First-principles data

Si(110) surface with each topmost Si atom bonded to one H atom, etch step (*Si)SiF3 + HF(g) + NH3(g) → *SiH + NH3(g) + SiF4(g) (HF breaking the last Si-Si back bond, with NH3 as the proton's relay; once the site has reacted with 2 HF), 1.25 nm² cell / r2SCAN+rVV10 (remark: may include the relief of strain in an etched pit) / post-reaction outward dipole of the simulation cell minus that of the pre-reaction surface (any gas-phase product excluded): 0.16 e Å